DFT results

Formula; Symmetry; Theory; Number of interstitial electrons per formula unit
Sr6GeN2; C2/m, No. 12; r²SCAN+rVV10; 0.57
Rb6ReP4; P63mc, No. 186; r²SCAN+rVV10; 0.14
Y4IrAg; F-43m, No. 216; DFT-r2SCAN; 0.22
ScZr2Cu; P4mm; DFT-r2SCAN; 0.11
CaMg14Sn; Amm2, No. 38; DFT-r2SCAN; 0.45
Ca3Cu2; Cmc21, No. 36; r²SCAN+rVV10; 0.21
Na8BaSr3; P3m1, No. 156; DFT-r2SCAN; 0.17
Y3GeC; Cmcm, No. 63; DFT-r2SCAN; 0.10
Sc2HfZr4; R3m; DFT-r2SCAN; 0.13
Mg14ZrCu; P-6m2; DFT-r2SCAN; 0.16
LaMg6Cu6; Immm, No. 71; DFT-r2SCAN; 0.12
Y5Sc4Pt4; I4/m, No. 87; DFT-r2SCAN; 0.15
Ti5Co; P63/mmc; DFT-r2SCAN; 0.11
La6Mg23; Fm-3m; DFT-r2SCAN; 0.14
Zr5Ti4Ir4; I4/m, No. 87; DFT-r2SCAN; 0.10
YMg4Co; Pmma, No. 51; DFT-r2SCAN; 0.19